Simulation summary

| compound | space group | system | method | minimum Cl-Cu distance [Å] | offset Δr(Cl) from the lattice site [Å] |
|---|---|---|---|---|---|
| Cu | Fm-3m | W-Cl pair (W on Cu's site and Cl on Cu's site), 108-site supercell, 2.47 Å apart, on lattice sites 2.53 Å apart, sharing 4 host neighbours | r2SCAN | 2.54 | 0.06 |